First-principles data

When an O atom (bonded to 1 In, 1 Ga and 1 Zn; 3.77 Å from the defect) at an O vacancy holding one H (charge +1; as H on metal; the missing O was bonded to 2 In, 1 Ga and 1 Zn; nearest metals Ga at 1.7 Å, Zn at 2.0 Å, In at 2.6 Å, In at 2.9 Å and Ga at 3.2 Å) in underdense amorphous InGaZnO4 of density 5.53 g/cm³ is calculated with r2SCAN meta-GGA (remark: not checked against measurements; a learned potential made the glass; without the cell's charged background, about 0.2 eV higher per unit of positive charge; with the core hole its sign may differ), the initial-state O 1s core-level shift (CLS) from the mean O binding energy in the defect-free film is -0.18 eV and the initial-state chemical shift of the O 1s XPS binding energy from the same atom's defect-free value is 0.00 eV.